First-principles data

Calculations on CsRbTl2Hg2S4 in P2 with DFT (PBEsol) (remark: doubtful: the cell and its end members may not have kept one structure) yield a CsTlHgS2–RbTlHgS2 mixing energy (P2/c endmembers as reference) of 1.054 meV atom⁻¹.